crystal & space group & system & functional & remark & result \\
\hline
YHg2Al2 & I4/mmm & on the lattice of YAu2Al2 & GAM & doubtful: it relaxed to a cell whose proportions differ from the given one's by over 8% & DOS within ~0.2 eV of E$_{F}$ 0.406 states/eV per atom \\
MoRuCoAl & Pmmm & on the lattice of TaRuCoAl & BEEF-vdW & - & DOS within ~0.2 eV of E$_{F}$ 0.557 states/eV per atom; ⟨v$_{F}$⟩ 4.019 10⁵ m/s; degree of spin polarisation around E$_{F}$ 48.10 %; largest atomic spin magnetic moment 1.279 Bohr magnetons; MAE (positive for easy axis) 0.084 meV per atom; magnetocrystalline anisotropy energy density (positive for an easy axis) 0.992 MJ/m³ \\